Calculated properties

Within r²SCAN, rhombohedral As1 Li1 Sn1 (R-3m) (-2% biaxial strain parallel to (10-10)) is found to have a unit cell dimension a of 4.232 Å, a c lattice constant of 25.55 Å, a ρ of 5.128 g/cm3, an average nearest-neighbor distance of 2.658 Å, a minimum distance from Li to its nearest neighbors of 2.599 Å and a distance from Li to its farthest first-shell neighbor of 2.945 Å. Within BLYP+D3(BJ)+SOC, rhombohedral As1 N6 Sb1 (R3) is found to have a Debye temperature derived from elastic moduli of 444.0 K. orthorhombic As1 B4 P2 Sb1 (Amm2) was studied in r²SCAN, where its distance from As to its farthest first-shell neighbor equals 2.109 Å. Within SCAN+rVV10, TaZrVN3 (P3) (remark: doubtful: it includes the strain energy of another functional's geometry) is found to have an E_f of -1.38 eV per atom. LaSc5N6 (P-3m1) was studied in HSE, where its cell volume per atom equals 12.3 Å3/atom. Within vdW-DF, monoclinic Al1 Ga1 Mg1 Se2 Te2 (C2) is found to have an E_f of -0.81 eV per atom. When unstrained Ce1 Co1 Ge3 (BaNiSn3 type, I4mm) is measured, the band gap is 0 eV (a metal, no gap). Within HSE, tetragonal Ce1 Co1 Ge3 (I4mm) (uniaxial strain ∥ [100]: +1%, transverse dimensions constant) is found to have a calculated bandgap of 0.00 eV. Within r²SCAN, PtIrAl2 (Fm-3m) is found to have an E_f of -0.95 eV per atom.